Relaxed structures from a DFT study of a Ga vacancy near the interface of Al2SiO5 on GaN(0001)

They can include metastable forms and reference structures, such as a clean host or a free molecule. Learned potentials proposed many of the starting structures, and made any amorphous part.

A periodic cell (Al30Ga74H4N75O76Si15, net moment 1 μB), relaxed in r2SCAN:
274
Lattice="11.4785 0 0 -0.4415 11.47 0 0.5053 -0.5656 23.5528" pbc="T T T"
N 0.506 1.643 0.044
N 10.302 7.862 0.022
N 7.11 8.692 0.018
N 9.435 10.88 0.042
N 3.628 0.945 0.057
N 2.718 3.964 0.071
N 8.125 5.566 0.062
N 1.153 10.135 0.07
N 4.998 6.345 0.347
Ga 8.486 0.702 0.499
Ga 5.423 1.499 0.506
N 4.277 7.288 0.483
Ga 7.612 3.758 0.587
Ga 1.468 5.358 0.587
Ga 9.949 6.024 0.589
Ga 0.683 8.317 0.612
Ga 8.873 9.094 0.615
Ga 5.592 9.758 0.594
Ga 3.065 10.509 0.65
Ga 2.267 2.177 0.701
Ga 10.739 2.996 0.653
Ga 4.479 4.414 0.67
Ga 6.901 6.941 0.665
Ga -0.252 11.341 0.71
N 8.498 0.682 2.476
N 5.434 1.455 2.485
N 7.633 3.746 2.536
N 2.324 2.202 2.624
N 10.729 2.978 2.594
N 4.546 4.495 2.596
N 1.464 5.306 2.553
N 9.868 6.036 2.552
N 6.784 6.803 2.607
N 0.606 8.324 2.559
N 8.971 9.096 2.58
N 5.859 9.873 2.581
N 2.8 10.624 2.613
N -0.308 11.37 2.627
N 3.69 7.572 2.768
Ga 6.74 0.172 3.17
Ga 3.676 0.928 3.212
Ga 8.948 2.458 3.17
Ga 5.873 3.223 3.194
Ga 2.763 4.012 3.211
Ga 11.19 4.776 3.202
Ga 8.1 5.53 3.201
Ga 4.99 6.31 3.227
Ga 1.949 7.074 3.222
Ga 10.311 7.83 3.187
Ga 7.19 8.61 3.204
Ga 1.047 10.1 3.226
Ga 9.382 10.878 3.197
Ga 0.561 1.69 3.251
Ga 4.109 9.331 3.256
N 6.749 0.186 5.143
N 8.953 2.462 5.132
N 5.865 3.225 5.147
N 3.656 0.942 5.177
N 0.563 1.694 5.2
N 2.766 3.996 5.17
N 11.173 4.759 5.158
N 8.088 5.523 5.159
N 5 6.273 5.192
N 1.876 7.06 5.205
N 10.293 7.834 5.157
N 7.188 8.596 5.172
N 4.101 9.375 5.23
N 1.012 10.119 5.19
N 9.391 10.889 5.159
Ga 11.597 -0.096 5.821
Ga 8.51 0.687 5.787
Ga 5.421 1.448 5.791
Ga 2.333 2.214 5.815
Ga 10.714 2.98 5.782
Ga 7.631 3.737 5.771
Ga 4.538 4.506 5.789
Ga 1.453 5.282 5.805
Ga 9.856 6.047 5.772
Ga 6.749 6.804 5.786
Ga 3.665 7.566 5.781
Ga 0.576 8.341 5.827
Ga 8.955 9.098 5.788
Ga 5.864 9.871 5.81
Ga 2.772 10.627 5.839
N 8.513 0.689 7.747
N 5.4 1.457 7.746
N 10.712 2.98 7.743
N 7.621 3.734 7.731
N 4.517 4.508 7.745
N 9.852 6.047 7.728
N 6.729 6.803 7.743
N 11.584 -0.094 7.799
N 2.317 2.206 7.793
N 1.45 5.279 7.762
N 3.658 7.565 7.755
N 0.578 8.363 7.798
N 8.953 9.098 7.754
N 5.853 9.871 7.775
N 2.756 10.62 7.814
Ga 8.072 5.537 8.309
Ga 6.738 0.195 8.36
Ga 3.652 0.925 8.415
Ga 0.535 1.696 8.393
Ga 8.953 2.471 8.372
Ga 5.839 3.247 8.358
Ga 2.764 4.006 8.392
Ga 11.166 4.763 8.357
Ga 4.958 6.288 8.393
Ga 1.904 7.068 8.395
Ga 10.289 7.832 8.377
Ga 7.182 8.585 8.374
Ga 4.086 9.329 8.427
Ga 9.366 10.872 8.419
Ga 1 10.139 8.483
N 8.079 5.55 10.243
N 6.722 0.226 10.297
N 8.953 2.488 10.345
N 5.821 3.266 10.309
N 11.171 4.759 10.318
N 1.898 7.069 10.345
N 10.306 7.822 10.331
N 7.166 8.571 10.322
N 3.639 0.919 10.393
N 0.505 1.69 10.371
N 2.743 4.007 10.366
N 4.942 6.268 10.365
N 4.081 9.308 10.397
N 9.319 10.869 10.399
N 0.982 10.171 10.521
Ga 7.603 3.793 10.838
Ga 5.404 1.471 10.925
Ga 2.287 2.208 10.884
Ga 1.441 5.307 10.949
Ga 9.834 6.044 10.851
Ga 6.722 6.783 10.884
Ga 5.858 9.88 10.906
Ga 8.455 0.712 10.975
Ga 10.702 3.008 10.969
Ga 4.506 4.512 11.021
Ga 0.582 8.327 10.973
Ga 8.921 9.04 11.028
Ga 11.483 -0.064 11.062
Ga 3.649 7.532 11.117
Ga 2.822 10.597 11.12
H 9.068 8.834 12.537
O 6.067 10.253 12.638
O 7.561 3.828 12.691
O 9.78 5.685 12.707
O 6.823 6.42 12.684
O 5.44 1.81 12.795
O 2.22 2.088 12.755
O 0.903 8.183 12.823
O 11.054 0.365 12.935
O 8.34 1.056 12.863
O 11.093 3.163 12.891
O 4.152 4.175 12.89
O 1.181 5.479 12.854
O 3.55 7.117 12.909
O 3.289 10.463 12.91
Al 7.099 2.255 13.382
Al 0.595 1.774 13.507
Al 11.144 4.845 13.459
Al 8.169 5.436 13.481
Al 3.855 2.252 13.585
Al 2.109 6.717 13.776
Al 9.484 0.182 13.956
Si 0.508 8.848 14.249
Si 6.418 10.052 14.155
O 8.108 10.091 14.207
Al 6.33 7.048 14.289
Si 4.237 4.791 14.412
Si 2.826 10.829 14.389
O 1.278 10.255 14.455
O 8.106 7.043 14.629
O 10.464 8.903 14.627
O 3.443 0.927 14.674
O 5.908 8.636 14.723
O 5.513 5.618 14.85
O 8.685 4.491 14.872
Al 8.801 8.615 14.978
O 7.094 2.355 15.055
O 4.043 3.28 15.106
O 2.901 5.534 15.065
O 1.136 7.575 15.147
O 6.38 -0.28 15.165
O 0.74 1.682 15.184
O 11.178 5.25 15.243
O 9.704 0.715 15.566
O 3.471 10.286 15.864
Si 9.743 4.753 15.975
Al 0.928 0.716 16.541
Si 6.591 2.416 16.525
Al 11.552 6.752 16.469
Al 5.475 -0.32 16.616
Al 3.47 2.393 16.668
O 10.086 3.339 16.747
O 8.621 8.974 16.655
O 5.195 1.547 16.806
O 1.75 3.488 16.847
Al 2.724 5.039 16.88
O 9.685 6.103 16.922
O 0.669 10.483 16.91
Al 9.42 1.509 17.042
O 6.546 3.892 17.125
O 2.565 0.943 17.273
O 1.445 6.152 17.443
Al 2.566 10.626 17.416
O 7.657 1.576 17.501
Al 11.701 3.199 17.604
O 3.864 6.704 17.563
O 6.732 6.931 17.576
O 11.128 8.061 17.575
O 3.922 3.899 17.701
O 6.5 10.14 17.804
O 11.257 1.369 17.866
Si 8.088 9.713 17.941
Al 8.436 6.749 18.14
Si 0.338 9.383 18.075
O 4.141 10.848 18.213
O 9.291 -0.313 18.327
Si 5.308 6.999 18.295
O 1.984 9.046 18.273
Al 5.49 4.06 18.473
Al 2.385 7.298 18.467
O 11.282 4.131 18.993
O 8.301 8.441 19.045
O 9.154 2.567 19.186
O 8.787 5.331 19.242
O 4.922 8.344 19.199
Al 5.42 10.246 19.229
Al 10.698 0.175 19.277
O 5.431 5.647 19.294
O 11.175 10.199 19.272
Al 7.507 1.833 19.371
O 6.201 2.97 19.634
Si 9.764 4.084 19.573
O 6.908 0.231 20.003
O 2.27 6.948 20.11
O 10.702 0.924 20.914
Al 8.082 8.346 20.939
Al 5.846 5.945 21.002
O 6.518 7.533 21.053
Al 4.699 8.328 21.079
O 5.449 9.949 21.063
O 10.138 3.729 21.178
O 2.411 4.702 21.247
O 9.501 7.492 21.235
O 8.113 10.077 21.183
O 1.842 -0.418 21.3
O 7.73 2.144 21.277
O 1.453 2.547 21.28
O 11.555 5.919 21.261
O 4.642 2.525 21.417
O 0.447 8.568 21.44
O 4.287 6.606 21.504
O 3.129 9.02 21.469
Si 6.759 10.882 21.494
Al 9.482 2.13 21.637
Si 6.23 2.968 21.565
Al 0.485 4.239 21.566
O 6.534 4.561 21.637
Si 2.626 6.307 21.553
Al 0.899 0.953 21.743
Al 3.085 3.173 21.78
Si 10.963 7.293 21.817
Si 1.675 9.558 21.867
H 4.074 0.358 22.591
H 8.596 5.033 22.596
H 9.944 10.26 22.575
N 7.222 -0.241 23.195
N 2.167 6.471 23.195
N 6.349 2.728 23.431
N 9.49 1.94 23.48
N 11.724 4.148 23.486

A periodic cell (Al30Ga74H4N75O76Si15, charge -2, net moment 1 μB), relaxed in r2SCAN:
274
Lattice="11.4785 0 0 -0.4415 11.47 0 0.5053 -0.5656 23.5528" pbc="T T T"
N 10.269 7.849 0.045
N 4.164 9.404 0.021
N 3.569 0.951 0.058
N 0.47 1.666 0.067
N 2.689 3.987 0.078
N 8.093 5.561 0.085
N 7.24 8.644 0.07
N 0.997 10.148 0.051
N 9.386 10.883 0.092
Ga 8.446 0.713 0.515
Ga 5.377 1.494 0.485
Ga 7.569 3.753 0.563
Ga 4.486 4.522 0.58
Ga 1.437 5.378 0.578
Ga 9.904 6.016 0.588
Ga 6.725 6.871 0.64
Ga 0.633 8.318 0.611
Ga 5.822 9.825 0.623
Ga 2.84 10.526 0.626
Ga 2.242 2.219 0.692
Ga 10.703 3.013 0.662
Ga 8.957 9.08 0.721
Ga -0.318 11.377 0.725
N 8.478 0.696 2.502
N 5.405 1.459 2.484
N 7.604 3.752 2.531
N 4.523 4.51 2.546
N 2.298 2.215 2.624
N 10.701 2.989 2.61
N 1.432 5.314 2.557
N 9.839 6.045 2.567
N 6.743 6.821 2.591
N 0.574 8.338 2.57
N 8.962 9.106 2.648
N 5.875 9.901 2.584
N 2.76 10.639 2.593
N -0.337 11.388 2.649
N 3.653 7.566 2.738
Ga 6.719 0.201 3.185
Ga 3.648 0.936 3.195
Ga 8.92 2.478 3.172
Ga 5.834 3.242 3.161
Ga 2.752 4.031 3.177
Ga 11.166 4.786 3.2
Ga 8.062 5.542 3.177
Ga 4.944 6.32 3.169
Ga 1.93 7.083 3.203
Ga 10.301 7.823 3.215
Ga 7.169 8.604 3.217
Ga 4.085 9.319 3.154
Ga 1.017 10.109 3.23
Ga 9.36 10.902 3.227
Ga 0.541 1.709 3.252
N 8.934 2.474 5.14
N 5.843 3.237 5.131
N 8.066 5.534 5.149
N 6.733 0.201 5.156
N 3.638 0.952 5.169
N 0.547 1.705 5.208
N 2.752 4.006 5.155
N 11.155 4.767 5.162
N 4.984 6.279 5.169
N 1.855 7.068 5.202
N 10.277 7.84 5.181
N 7.17 8.602 5.18
N 4.087 9.389 5.179
N 0.993 10.13 5.195
N 9.374 10.901 5.183
Ga 3.654 7.579 5.735
Ga 11.585 -0.083 5.829
Ga 8.494 0.702 5.796
Ga 5.398 1.466 5.781
Ga 2.321 2.228 5.805
Ga 10.697 2.991 5.782
Ga 7.606 3.749 5.761
Ga 4.521 4.52 5.773
Ga 1.442 5.289 5.792
Ga 9.834 6.048 5.769
Ga 6.723 6.806 5.776
Ga 0.566 8.348 5.827
Ga 8.937 9.107 5.795
Ga 5.836 9.879 5.792
Ga 2.766 10.631 5.816
N 5.388 1.472 7.739
N 10.703 2.988 7.744
N 7.609 3.744 7.727
N 4.508 4.517 7.737
N 9.842 6.05 7.726
N 6.719 6.809 7.737
N 3.653 7.574 7.729
N 11.572 -0.085 7.807
N 8.507 0.699 7.755
N 2.31 2.215 7.789
N 1.443 5.282 7.754
N 0.572 8.372 7.796
N 8.941 9.105 7.76
N 5.84 9.882 7.76
N 2.749 10.629 7.799
Ga 6.725 0.207 8.348
Ga 8.062 5.545 8.308
Ga 3.644 0.932 8.411
Ga 0.529 1.707 8.394
Ga 8.943 2.484 8.374
Ga 5.828 3.259 8.361
Ga 2.759 4.015 8.393
Ga 11.161 4.771 8.356
Ga 4.947 6.296 8.387
Ga 1.904 7.072 8.377
Ga 10.283 7.835 8.367
Ga 7.164 8.592 8.366
Ga 4.076 9.333 8.412
Ga 9.356 10.877 8.43
Ga 0.996 10.149 8.477
N 8.08 5.559 10.24
N 6.718 0.24 10.277
N 8.954 2.5 10.343
N 5.819 3.276 10.312
N 11.173 4.764 10.316
N 1.903 7.066 10.324
N 10.311 7.824 10.312
N 7.15 8.58 10.313
N 3.64 0.924 10.391
N 0.505 1.7 10.369
N 2.746 4.014 10.368
N 4.942 6.27 10.361
N 4.075 9.309 10.378
N 9.312 10.866 10.419
N 0.98 10.181 10.507
Ga 7.603 3.805 10.847
Ga 5.405 1.477 10.932
Ga 2.29 2.215 10.89
Ga 9.837 6.051 10.854
Ga 6.72 6.789 10.889
Ga 5.847 9.895 10.898
Ga 8.444 0.724 10.976
Ga 10.704 3.016 10.98
Ga 4.505 4.52 11.044
Ga 1.441 5.313 10.957
Ga 0.588 8.33 10.951
Ga 8.914 9.027 11.019
Ga 11.486 -0.055 11.065
Ga 3.645 7.535 11.113
Ga 2.822 10.596 11.12
H 9.019 8.664 12.499
O 6.008 10.363 12.611
O 7.572 3.85 12.696
O 9.798 5.691 12.704
O 6.843 6.424 12.682
O 8.347 1.108 12.848
O 5.449 1.829 12.791
O 2.229 2.11 12.754
O 0.952 8.177 12.769
O 11.072 0.391 12.923
O 11.101 3.17 12.894
O 4.164 4.176 12.915
O 1.194 5.464 12.861
O 3.566 7.095 12.896
O 3.307 10.417 12.888
Al 7.101 2.284 13.401
Al 0.614 1.788 13.522
Al 11.148 4.848 13.486
Al 8.194 5.449 13.502
Al 3.865 2.249 13.607
Al 2.151 6.673 13.797
Al 9.492 0.219 13.932
O 8.132 10.12 14.018
Si 6.444 10.098 14.102
Si 0.545 8.829 14.196
Al 6.356 7.055 14.292
O 1.323 10.222 14.429
Si 2.872 10.793 14.38
Si 4.27 4.775 14.45
O 10.487 8.907 14.478
O 3.46 0.892 14.628
O 8.132 7.06 14.622
O 5.94 8.663 14.623
O 5.554 5.612 14.845
O 8.745 4.495 14.874
Al 8.83 8.662 14.864
O 7.061 2.425 15.065
O 4.071 3.263 15.135
O 2.945 5.53 15.097
O 1.149 7.552 15.098
O 6.452 -0.272 15.167
O 0.783 1.702 15.194
O 11.201 5.252 15.257
O 9.699 0.785 15.519
O 3.538 10.268 15.841
Si 9.77 4.755 16.018
O 8.628 9.304 16.417
Al 0.101 6.747 16.465
Al 1.025 0.768 16.566
Si 6.619 2.425 16.562
Al 5.612 -0.36 16.678
O 5.244 1.523 16.818
Al 3.565 2.409 16.755
O 10.128 3.352 16.795
O 1.796 3.508 16.923
O 0.754 10.528 16.868
Al 2.793 5.061 16.986
O 9.708 6.102 16.955
Al 9.455 1.425 17.078
O 6.579 3.879 17.205
O 2.652 0.957 17.288
O 1.463 6.18 17.447
O 11.135 8.137 17.422
Al 2.645 10.618 17.396
O 7.689 1.547 17.485
Al 0.256 3.21 17.654
O 3.877 6.551 17.672
O 6.735 6.736 17.664
O 3.992 3.868 17.773
Si 8.128 9.718 17.843
O 6.518 10.154 17.768
O 11.321 1.37 17.873
Si 0.382 9.401 17.996
Al 8.436 6.705 18.243
O 2.016 9.034 18.215
O 4.19 10.814 18.221
O 9.333 -0.266 18.28
Si 5.34 6.881 18.45
Al 2.434 7.306 18.514
Al 5.556 4.066 18.596
O 8.421 8.431 18.79
O 11.32 4.064 19.095
O 4.96 8.296 19.099
O 9.182 2.491 19.207
O 8.83 5.254 19.249
Al 5.404 10.022 19.227
O 11.225 10.201 19.207
Al 10.732 0.157 19.274
Al 7.545 1.71 19.372
O 5.415 5.592 19.512
O 6.216 2.816 19.63
Si 9.769 4.014 19.606
O 7.02 0.104 19.991
O 2.045 6.935 20.107
O 10.676 0.884 20.93
O 5.349 9.956 21.066
O 10.109 3.673 21.218
O 1.729 -0.405 21.297
O 7.728 2.03 21.291
O 1.431 2.548 21.295
O 2.301 4.731 21.269
O 11.436 5.905 21.302
O 9.347 7.412 21.279
O 6.367 7.533 21.328
O 8.037 9.904 21.331
O 4.625 2.688 21.397
Al 5.712 5.909 21.439
O 0.255 8.597 21.446
O 2.941 9.024 21.386
Si 6.267 2.959 21.502
O 6.746 4.5 21.461
Si 2.51 6.354 21.544
O 4.111 6.676 21.502
Si 6.715 10.798 21.486
Al 9.455 2.077 21.648
Al 0.438 4.239 21.558
Al 7.908 8.2 21.728
Al 0.853 0.978 21.766
Al 3.045 3.231 21.783
Si 10.835 7.281 21.824
Al 4.592 8.434 21.791
Si 1.522 9.559 21.833
H 4.016 0.346 22.591
H 8.542 5.011 22.617
H 9.895 10.235 22.626
N 7.19 -0.293 23.239
N 2.103 6.485 23.215
N 6.326 2.699 23.4
N 5.657 5.587 23.395
N 9.466 1.928 23.5
N 11.688 4.15 23.501

A periodic cell (Al30Ga74H4N75O76Si15, charge +1), relaxed in r2SCAN:
274
Lattice="11.4785 0 0 -0.4415 11.47 0 0.5053 -0.5656 23.5528" pbc="T T T"
N 7.282 8.592 0.016
N 1.064 10.017 0.046
N 3.566 0.934 0.089
N 0.465 1.651 0.106
N 2.633 4.078 0.082
N 8.039 5.543 0.079
N 10.355 7.823 0.071
N 9.431 10.867 0.071
N 4.887 6.525 0.365
Ga 8.509 0.728 0.513
Ga 5.389 1.44 0.517
N 3.955 7.176 0.484
Ga 7.544 3.713 0.568
Ga 9.889 6 0.641
Ga 5.89 9.838 0.593
Ga 2.221 2.222 0.718
Ga 10.695 3.022 0.667
Ga 4.387 4.324 0.737
Ga 1.412 5.525 0.729
Ga 0.777 8.091 0.729
Ga 9.005 9.085 0.719
Ga 2.848 10.52 0.666
Ga -0.262 11.314 0.731
Ga 6.897 6.907 0.753
N 8.501 0.683 2.485
N 5.42 1.435 2.495
N 7.605 3.735 2.527
N 5.885 9.872 2.547
N 2.312 2.208 2.634
N 10.698 2.984 2.603
N 4.517 4.5 2.619
N 9.832 6.033 2.583
N 6.747 6.802 2.635
N 8.967 9.087 2.632
N 2.781 10.614 2.603
N -0.312 11.363 2.643
N 1.437 5.285 2.672
N 0.583 8.326 2.657
N 3.652 7.561 2.781
Ga 6.743 0.176 3.188
Ga 3.659 0.919 3.219
Ga 8.927 2.459 3.19
Ga 5.856 3.209 3.205
Ga 8.071 5.503 3.231
Ga 4.105 9.321 3.219
Ga 9.382 10.888 3.233
Ga 0.541 1.693 3.257
Ga 2.735 4 3.274
Ga 11.156 4.763 3.253
Ga 4.948 6.309 3.271
Ga 1.924 7.067 3.312
Ga 10.301 7.814 3.258
Ga 7.183 8.608 3.257
Ga 1.031 10.096 3.274
N 6.745 0.173 5.146
N 8.939 2.454 5.14
N 5.852 3.217 5.147
N 3.648 0.93 5.174
N 0.552 1.688 5.2
N 2.761 3.982 5.209
N 11.151 4.749 5.192
N 8.068 5.513 5.17
N 4.987 6.266 5.212
N 10.278 7.821 5.202
N 7.178 8.587 5.191
N 4.103 9.37 5.2
N 1.009 10.116 5.218
N 9.384 10.879 5.177
N 1.872 7.053 5.263
Ga 11.592 -0.098 5.842
Ga 8.503 0.679 5.804
Ga 5.412 1.438 5.794
Ga 2.324 2.195 5.832
Ga 10.701 2.965 5.802
Ga 7.617 3.723 5.789
Ga 4.532 4.494 5.816
Ga 1.439 5.267 5.834
Ga 9.835 6.031 5.806
Ga 6.738 6.793 5.815
Ga 3.663 7.572 5.809
Ga 8.945 9.093 5.822
Ga 5.849 9.864 5.829
Ga 2.778 10.615 5.849
Ga 0.567 8.338 5.86
N 5.404 1.446 7.738
N 10.709 2.961 7.749
N 7.618 3.721 7.734
N 9.841 6.029 7.743
N 11.579 -0.106 7.805
N 8.513 0.675 7.752
N 2.317 2.187 7.794
N 4.519 4.496 7.758
N 1.443 5.263 7.775
N 6.728 6.794 7.757
N 3.662 7.562 7.766
N 0.575 8.353 7.811
N 8.944 9.083 7.77
N 5.847 9.857 7.782
N 2.765 10.607 7.814
Ga 8.064 5.52 8.328
Ga 6.737 0.181 8.363
Ga 3.661 0.914 8.415
Ga 0.536 1.682 8.401
Ga 8.949 2.458 8.382
Ga 5.842 3.231 8.369
Ga 2.76 3.989 8.395
Ga 11.158 4.744 8.366
Ga 4.956 6.279 8.406
Ga 1.905 7.054 8.397
Ga 10.286 7.814 8.382
Ga 7.175 8.575 8.399
Ga 9.365 10.856 8.433
Ga 4.085 9.319 8.457
Ga 1.005 10.132 8.482
N 6.735 0.204 10.286
N 8.957 2.471 10.342
N 5.832 3.247 10.31
N 11.165 4.734 10.313
N 8.075 5.53 10.252
N 1.906 7.047 10.334
N 10.316 7.794 10.317
N 7.161 8.559 10.345
N 3.665 0.914 10.379
N 0.517 1.673 10.367
N 2.743 3.99 10.357
N 4.945 6.256 10.361
N 4.08 9.293 10.426
N 9.324 10.838 10.406
N 0.996 10.161 10.494
Ga 5.434 1.45 10.929
Ga 2.303 2.19 10.87
Ga 7.608 3.773 10.861
Ga 1.433 5.287 10.928
Ga 9.834 6.022 10.852
Ga 6.722 6.764 10.895
Ga 0.59 8.315 10.943
Ga 5.86 9.874 10.935
Ga 11.498 -0.089 11.041
Ga 8.464 0.694 10.967
Ga 10.708 2.982 10.968
Ga 4.511 4.497 10.997
Ga 8.934 9.005 11.028
Ga 3.645 7.504 11.124
Ga 2.822 10.603 11.113
H 9.108 8.676 12.51
O 2.277 2.033 12.74
O 7.581 3.801 12.712
O 9.765 5.635 12.694
O 6.806 6.375 12.682
O 5.994 10.349 12.653
O 8.388 1.05 12.838
O 5.514 1.781 12.798
O 4.178 4.142 12.844
O 1.139 5.46 12.816
O 0.958 8.22 12.761
O 11.103 0.321 12.896
O 11.114 3.116 12.879
O 3.557 7.043 12.91
O 3.277 10.653 12.901
Al 7.165 2.229 13.424
Al 11.122 4.798 13.446
Al 0.635 1.728 13.479
Al 3.921 2.235 13.511
Al 8.166 5.422 13.488
Al 2.115 6.623 13.754
Al 9.537 0.144 13.887
O 8.161 10.054 14.026
Si 6.475 10.05 14.122
Si 0.575 8.835 14.204
Al 6.343 7.043 14.279
Si 4.275 4.756 14.372
Si 2.873 10.868 14.42
O 1.376 10.197 14.517
O 8.125 7.047 14.584
O 5.919 8.638 14.646
O 10.523 8.86 14.573
O 3.55 0.989 14.764
O 5.482 5.647 14.844
O 8.609 4.523 14.927
Al 8.844 8.616 14.88
O 4.255 3.224 15.022
O 2.819 5.292 14.976
O 0.844 1.59 15.122
O 7.259 2.287 15.109
O 1.182 7.523 15.062
O 6.567 -0.343 15.243
O 11.101 5.24 15.206
O 9.718 0.679 15.489
O 3.587 10.322 15.838
Si 9.684 4.778 16.017
Al 11.496 6.762 16.342
Al 3.872 2.119 16.411
O 8.511 9.128 16.477
Si 6.796 2.382 16.589
Al 1.123 1.159 16.717
Al 2.415 4.647 16.699
Al 5.212 11.018 16.688
O 5.458 1.414 16.844
O 9.931 3.463 16.929
O 9.692 6.156 16.945
O 1.34 3.268 17
O 0.726 10.803 16.97
Al 9.449 1.093 17.078
O 6.509 3.833 17.169
O 1.429 6.045 17.18
O 3.981 6.824 17.208
O 2.802 1.044 17.311
O 11.192 8.196 17.315
Al 2.618 10.703 17.348
O 3.796 3.733 17.475
O 6.762 6.781 17.529
O 7.84 1.645 17.667
Al 11.375 3.252 17.892
Al 2.455 7.332 17.909
Si 0.388 9.496 17.902
Si 8.119 9.626 17.907
O 6.531 10.155 17.922
O 11.153 1.405 17.995
O 2.025 9.069 17.975
Si 5.297 6.915 18.134
Al 8.42 6.747 18.162
O 4.174 10.751 18.207
O 9.384 -0.396 18.253
Al 5.304 3.963 18.399
O 8.404 8.379 18.907
O 4.984 8.141 19.149
O 5.184 5.578 19.19
Al 5.278 9.84 19.166
O 11.251 10.143 19.227
Al 10.726 0.081 19.339
O 11.246 4.306 19.262
O 8.695 5.405 19.339
Al 7.515 1.995 19.513
O 2.146 6.894 19.515
O 9.181 2.701 19.568
O 6.008 2.912 19.637
Si 9.698 4.263 19.789
O 7.569 0.432 20.354
O 10.648 0.934 20.937
Al 5.356 6.029 20.912
Si 2.309 6.264 20.911
O 5.482 10.048 20.933
O 2.392 4.657 21.064
O 2.953 9.133 21.225
O 9.49 7.198 21.332
O 6.272 7.436 21.349
O 1.713 -0.352 21.365
O 1.361 2.586 21.381
O 7.612 2.649 21.387
O 10.123 3.981 21.395
O 0.276 8.679 21.416
O 8.084 9.722 21.355
Al 9.374 2.246 21.538
O 4.497 2.311 21.485
O 0.634 6.167 21.472
O 3.793 6.736 21.493
Si 6.891 10.783 21.493
Si 5.999 3.011 21.604
Al 0.482 4.224 21.624
O 5.775 4.609 21.721
Al 7.944 8.012 21.651
Al 4.558 8.533 21.692
Al 0.779 0.996 21.815
Al 3.038 3.176 21.797
Si 1.564 9.61 21.833
Si 10.972 7.364 21.901
H 4.027 0.379 22.621
H 8.564 5.029 22.614
H 9.924 10.22 22.605
N 7.245 -0.334 23.252
N 9.453 1.955 23.422
N 6.24 2.706 23.481
N 11.722 4.206 23.532
N 4.707 8.872 23.487
